Simulation summary

| Crystal | Symmetry | System | Theory | Remark | Calculated band gap [eV] |
|---|---|---|---|---|---|
| Br$_6$Cs$_2$MnSr(10$\bar{1}$0) surface | P$\bar{3}$m1 | 20.0 Å film | DFT-PBEsol | - | 1.81 |
| Co$_3$Ir$_6$ScZr$_2$ | C2/m | - | DFT-PBEsol | - | 0.00 |
| RbMgSb | P4/nmm | - | DFT-PBEsol | - | 1.06 |
| CrRh2 | Cmcm | (010) surface, 20.5 Å film | DFT-r2SCAN | - | 0.00 |
| MgRuGa | I4mm | - | HSEsol+SOC | - | 0.00 |
| BaCuZn$_2$(11$\bar{2}$0) surface | R$\bar{3}$m | 8.5 Å film | DFT-HSE06 | - | 0.00 |
| Mo$_6$Ta$_5$Zr(001) surface | Immm | 6.8 Å film | DFT-PBEsol | - | 0.00 |
| CaP3 | - | (110) film, about 11 Å thick, with As for the outermost P | DFT-HSE06 | - | 0.00 |
| AgCo$_2$F$_8$Ni | Cmmm | - | HSEsol | not the ground state | 0.00 |
| MgCd2O3 | Cmc21 | (100) surface, 10.5 Å film | r2SCAN+D3(BJ) | - | 1.55 |
| HNaSb$_2$Sr$_3$ | Immm | - | HISS | - | 1.70 |
| Al$_3$Ge$_2$Sc$_2$ | - | slab model of the (100) surface, about 10 Å thick (on the ordered crystal's own axes), with Ga for the outermost Al | DFT-PBEsol | - | 0.00 |
| AuBiSr(11$\bar{2}$0) surface | P$\bar{6}$m2 | 7.2 Å film | HLE17 | - | 0.00 |
| C$_2$TeY$_4$ | - | slab model of the (11$\bar{2}$0) surface, about 7 Å thick (on the ordered crystal's own axes), with Se for the outermost Te | DFT (LDA) | - | 0.00 |
| Ag$_4$Au$_4$Pt(001) surface | I4/mmm | 6.2 Å film | DFT-PBEsol | - | 0.00 |
| IrRbTe$_2$ | R$\bar{3}$m | - | DFT-HSE06 | - | 1.54 |
| Pd$_4$W(001) surface | I4/m | 9.6 Å film | DFT-HSE06 | - | 0.00 |
| MoTi$_2$(001) surface | I4/mmm | 14.1 Å film | TM | - | 0.00 |
| AgW$_6$(10$\bar{1}$0) surface | R$\bar{3}$ | 10.3 Å film | DFT-HSE06 | - | 0.00 |
| LaScNi2Sn2 | P-3m1 | (10-10) surface, 7.6 Å film | r2SCAN+SOC | - | 0.00 |
| F$_6$NiSn$_2$ | P$\bar{3}$ | ultrathin sheet, 2 layers | PBEsol+DMFT | - | 5.21 |
| Mn2FePtNi2 | P4mm | (110) surface, 7.7 Å film | DFT-PBEsol | - | 0.00 |
| Fe$_5$Mn$_3$(11$\bar{2}$0) surface | R$\bar{3}$m | 4.8 Å film | DFT-PBEsol | doubtful | 0.00 |
| CrIr$_2$Rh | I4/mmm | - | DFT-r2SCAN | - | 0.00 |